First-principles data

We ran DFT (PBEsol) on CoNb (space group P4/mmm, #123) and found that its density of states within about 0.4 eV of the Fermi level is 1.107 states/eV per atom and its highest zone-centre vibration of the computed cell is 278.7 cm⁻¹. We ran r2SCAN-L on MgRuO4 (space group Pnc2) and found that its density of states within about 0.4 eV of the Fermi level is 0.657 states/eV per atom. When Au4In7Sb (space group P-43m, #215) is calculated with AM05 (remark: doubtful), the density of states within about 0.4 eV of the Fermi level is 0.300 states/eV per atom. When Ta2NbRu6Pt3 (space group C2/m, #12) (at a pressure of 2 GPa) is calculated with r2SCAN meta-GGA, the density of states within about 0.4 eV of the Fermi level is 0.674 states/eV per atom. We ran r2SCAN meta-GGA on YZrP (space group Fmmm) and found that its density of states within about 0.4 eV of the Fermi level is 0.771 states/eV per atom and its highest zone-centre vibration of the computed cell is 279.3 cm⁻¹. When Mg2NiPd3Al2 (space group I4mm, #107) is calculated with HSE06 hybrid DFT, the density of states within about 0.4 eV of the Fermi level is 0.328 states/eV per atom, the highest zone-centre vibration of the computed cell is 320.4 cm⁻¹ and the energy of mixing from MgNi2Al and MgPd2Al in the P4/mmm structure is 11.74 meV/atom. We ran DFT (PBEsol) on Mg2NbO3 (space group C2/m, #12) (using the Mg2VO3 cell parameters) and found that its density of states within about 0.4 eV of the Fermi level is 0.161 states/eV per atom and its highest zone-centre vibration of the computed cell is 693.0 cm⁻¹. We ran AM05 on Zr6CN5 (space group R32) (on the lattice of Nb6CN5) and found that its density of states within about 0.4 eV of the Fermi level is 0.519 states/eV per atom. We ran rev-vdW-DF2 on tantalum(IV) selenide (TaSe2) (space group R-3m, #166) and found that its density of states within about 0.4 eV of the Fermi level is 0.493 states/eV per atom. When Cu3SbTe3S (space group R3m) is calculated with DFT (PBEsol), the density of states within about 0.4 eV of the Fermi level is 0.503 states/eV per atom, the shear modulus (Hill average) is 13.63 GPa, the Young's modulus (Hill average) is 38.07 GPa, the highest zone-centre vibration of the computed cell is 298.4 cm⁻¹, the energy of mixing from Cu3SbS4 and Cu3SbTe4 in the P-43m structure is 24.76 meV/atom and the Poisson's ratio (Hill average) is 0.397. When Sc6CuAuIn4 (space group I4/mmm) (+1.5% biaxial strain in the (001) plane) is calculated with r2SCAN meta-GGA, the density of states within about 0.4 eV of the Fermi level is 0.701 states/eV per atom, the energy relative to the unstrained cell is 1.508 meV/atom and the mean in-plane stress, positive in tension is 0.917 GPa. When Au4Ge4BiSb3 (space group P3m1, #156) is calculated with rev-vdW-DF2, the density of states within about 0.4 eV of the Fermi level is 0.462 states/eV per atom. We ran HSE06 hybrid DFT on gold (Au) (space group I4/mmm, #139) and found that its density of states within about 0.4 eV of the Fermi level is 0.237 states/eV per atom. We ran DFT-LDA on Hf2GaO (space group Cm, #8) and found that its density of states within about 0.4 eV of the Fermi level is 0.661 states/eV per atom. When Hf5InPt4 (space group C2/m, #12) is calculated with r2SCAN meta-GGA, the density of states within about 0.4 eV of the Fermi level is 0.660 states/eV per atom, the shear modulus (Hill average) is 38.60 GPa, the Young's modulus (Hill average) is 106.0 GPa, the highest zone-centre vibration of the computed cell is 170.6 cm⁻¹, the energy of mixing from Hf3Pt2 and In3Pt2 in the P-3m1 structure is -87.11 meV/atom and the Poisson's ratio (Hill average) is 0.373. When LaPt2Au (space group C2/m, #12) is calculated with DFT (PBEsol), the density of states within about 0.4 eV of the Fermi level is 0.359 states/eV per atom. When Mg3Sr3As4P2 (space group P-62m, #189) is calculated with DFT-LDA (remark: doubtful), the density of states within about 0.4 eV of the Fermi level is 0.264 states/eV per atom. We ran r2SCAN meta-GGA on Cu4Ni2Sn3Sb3 (space group R32) and found that its density of states within about 0.4 eV of the Fermi level is 0.384 states/eV per atom. When CoPtNi2N (space group P4/mmm, #123) is calculated with DFT-LDA (remark: not the ground state), the density of states within about 0.4 eV of the Fermi level is 1.442 states/eV per atom and the largest spin moment on one atom is 0.941 μB. We ran MS-PBEl on Sn8PbGe (space group P4/m) (remark: doubtful) and found that its density of states within about 0.4 eV of the Fermi level is 0.430 states/eV per atom. We ran DFT-LDA on Ca4Cu4SbAs3 (space group I4mm, #107) and found that its density of states within about 0.4 eV of the Fermi level is 0.125 states/eV per atom and its energy of mixing from CaCuAs and CaCuSb in the P4/nmm structure is 11.61 meV/atom. We ran r2SCAN meta-GGA on Cd2TeO (space group P-4m2, #115) and found that its density of states within about 0.4 eV of the Fermi level is 0.217 states/eV per atom. We ran DFT-LDA on AlB2-type manganese diboride and found that its density of states within about 0.4 eV of the Fermi level is 0.353 states/eV per atom and its largest spin moment on one atom is 1.885 μB. Experiment gives it an ordered moment of 2.6 μB (for Mn, 77 K). When CoNi5 (space group P2/m, #10) is calculated with AM05, the density of states within about 0.4 eV of the Fermi level is 1.385 states/eV per atom, the spin polarisation near the Fermi level is -69.70 % and the largest spin moment on one atom is 1.690 μB. When platinum manganese (MnPt) (space group P4/mmm, #123) is calculated with HSE06 hybrid DFT, the density of states within about 0.4 eV of the Fermi level is 0.245 states/eV per atom and the largest spin moment on one atom is 4.410 μB. Experimentally, it has an ordered moment of 4.3 μB (for Mn, atomically ordered). We ran optB88-vdW on HfSc3Ta4Ga4 (space group I4mm, #107) and found that its density of states within about 0.4 eV of the Fermi level is 0.753 states/eV per atom. When ZrGaAl2 (space group Fmmm, #69) is calculated with r2SCAN meta-GGA, the density of states within about 0.4 eV of the Fermi level is 0.306 states/eV per atom and the highest zone-centre vibration of the computed cell is 331.8 cm⁻¹. When ZnAg3Zr4Bi4 (space group I4mm, #107) (using the Mg3ZnZr4Bi4 cell parameters) is calculated with DFT-LDA, the density of states within about 0.4 eV of the Fermi level is 0.801 states/eV per atom. We ran DFT-LDA on WIrRh2 (space group Cmcm, #63) and found that its density of states within about 0.4 eV of the Fermi level is 0.684 states/eV per atom. We ran r2SCAN+SOC on VW (space group Cmmm) and found that its density of states within about 0.4 eV of the Fermi level is 0.919 states/eV per atom. We ran HSE06 hybrid DFT on MnNi5 (space group P2/m, #10) and found that its density of states within about 0.4 eV of the Fermi level is 0.283 states/eV per atom, its spin polarisation near the Fermi level is -24.58 % and its largest spin moment on one atom is 3.985 μB. We ran DFT-LDA on Ta2MoCu6Al3 (space group Cmmm) and found that its density of states within about 0.4 eV of the Fermi level is 0.419 states/eV per atom.